Simulation summary

| Crystal | Symmetry | System | Method | net Bader charge of bromine [e] | V_Bader(Br) [Å3] |
|---|---|---|---|---|---|
| HfN (hafnium mononitride) | Fm-3m | Br at a vacancy trap on the N sublattice, 6 Hf and 12 N around the bromine atom | r2SCAN | -0.93 | 18.2 |